First-principles data

BeO2 (space group Pa-3) / HSE06 / calculated VBM–CBM gap 6.77 eV
PbZnSSe (space group R-3m) / PET-MAD-S 1.6 (machine-learned potential) / formation energy -0.59 eV atom⁻¹
Ti3S5Te (space group P31m) / rev-vdW-DF2 (remark: without LO-TO splitting) / highest-frequency Γ mode without LO–TO splitting 359 cm^-1
ordered Hf₀.₂₅Zr₀.₇₅N (space group C2/m, No. 12) / vdW-DF2 / N(E) within ~0.2 eV of EF 0.355 states/eV per atom
Mg5NiIn (space group P4/mmm) / PBEsol+DMFT / maximum PM-phase persistent d-shell moment 0.029 μB / maximum short-time (τ = 0) d-shell moment 0.787 μB / mass enhancement m*/m 1.031
Ba4PbBr10 (space group I4/m) / GAM / formation energy -1.99 eV atom⁻¹
BaSrCa₂Se₈ (space group P422, No. 89), cell parameters taken from BaSrCa₂Te₈ / HSE06 / calculated smallest valence-to-conduction band gap at the same k-point 2.209 eV / orientationally averaged effective hole mass (harmonic average) 0.548 mₑ
TaCoPt₂Al₄ (space group P4/mmm, No. 123) / MACE-MPA-0 (machine-learned potential) / formation energy -0.57 eV atom⁻¹
arsenic dioxide (space group I4₁/amd, No. 141) / mTASK / N(E) within ~0.2 eV of EF 0.271 states/eV per atom
Pb₃Si₅C₆Ge₂ (space group P3m1, No. 156) / vdW-DF-cx / N(E) within ~0.4 eV of EF 0.228 states/eV per atom
RuFeCoGa (space group P-42m, No. 111) / MACE-MPA-0 (machine-learned potential) / formation energy -0.16 eV atom⁻¹
Hf₂CrPt (space group P4/mmm, No. 123) / SevenNet-0 (machine-learned potential) (remark: doubtful: it relaxed to a cell whose proportions differ from the given one's by over 8%) / bulk modulus B 173 GPa